First-principles data

At the DD-PBE0 on HSE06 geometries level, a v_Si-As_Si pair in diamond cubic Si (charge 0, spin 1/2, about Cs symmetry, nucleus: Si with 4 Si at 2.36 Å, 3.82 Å from the atom with the most spin) (remark: the isotropic part lacks core polarization) shows a ²⁹Si Fermi contact term of -24.4 MHz and an anisotropic ²⁹Si hyperfine constant b (A∥ = a + 2b) of -4.82 MHz. At the DFT-HSE06 level, a P_Si-F_O pair in α-quartz SiO2 (charge -1, spin 1/2, about C1 symmetry, nucleus: Si with 4 O at 1.59 to 1.63 Å, 4.38 Å from the atom with the most spin) (remark: this charge is never the stable one; the isotropic part lacks core polarization) shows a ²⁹Si Fermi contact term of -36.0 MHz and an anisotropic ²⁹Si hyperfine constant b (A∥ = a + 2b) of -1.56 MHz. According to DFT-HSE06, a v_Si-Ti_Si pair in 4H-SiC (P6_3mc) (4H polytype, charge -2, spin 1, on the hexagonal site of Si and the quasi-cubic site of Si, about Cs symmetry, nucleus: Si with 4 C at 1.83 to 1.91 Å, 1.83 Å from the atom with the most spin, mean of 2 alike, the 3rd highest in isotropic coupling's size of 3 such) (remark: the isotropic part lacks core polarization) has a ²⁹Si Fermi contact term of 11.3 MHz and an anisotropic ²⁹Si hyperfine constant b (A∥ = a + 2b) of -0.47 MHz. According to PBEsol on HSE06 geometries, P on Si's site next to interstitial H in beta-Si3N4 (P63/m) (charge +1, spin 1/2, about C1 symmetry, nucleus: Si with 4 N at 1.73 to 1.74 Å, 2.66 Å from the atom with the most spin) (remark: this charge is never the stable one; the isotropic part lacks core polarization) has a ²⁹Si Fermi contact term of -2.71 MHz and an anisotropic ²⁹Si hyperfine constant b (A∥ = a + 2b) of -0.52 MHz.